Computed values

* Sc4Au3Sn in R-3m, Al substituting for Sn, 1 in 4: PBEsol density of states within about 0.4 eV of the Fermi level 0.852 states/eV per atom
* HfTi2Cu3Ga3 in Amm2: OFR2 density of states within about 0.4 eV of the Fermi level 0.516 states/eV per atom
* TiFeCoGa in F-43m: PBEsol density of states within about 0.4 eV of the Fermi level 0.376 states/eV per atom
* Mo12Rh3Pb in Fm-3: MS-PBEl density of states within about 0.4 eV of the Fermi level 0.921 states/eV per atom